Simulation summary

Crystal  Space group  Case  Theory  Remark  Result
CaCuF5  P-1  La substituting for Ca, 1 in 4  DFT-PBEsol  not the ground state  mean distance between the dopant and its 7 nearest neighbours 2.356 angstrom
Li7AuN2  Cmmm  Si substituting for N, 1 in 12  DFT-r2SCAN  doubtful: a label or description may not fit the structure that was computed  mean distance between the dopant and its 7 nearest neighbours 2.603 angstrom
ε-FeSi-type NiSi  -  Pb substitutional on Ni (Pb_Ni), dopant: Pb, 25%  DFT-r2SCAN  -  mean distance between the dopant and its 7 nearest neighbours 3.098 angstrom; relative change in volume per atom 38.98 %
LaY2Ni9  C2/m  Co substitutional on Ni (Co_Ni) (site 3 of 3), 1 of 27 replaced  DFT-r2SCAN  doubtful: the cells may be in different spin or electronic states, so their differences needn't come from the stated change  mean distance between the dopant and its 7 nearest neighbours 2.467 angstrom; relative change in volume per atom 0.384 %
Mg3Ag2Al7  R-3m  Si substitutional on Al (Si_Al) (7-fold site), 1 of 28 replaced  DFT-r2SCAN  -  mean distance between the dopant and its 7 nearest neighbours 2.680 angstrom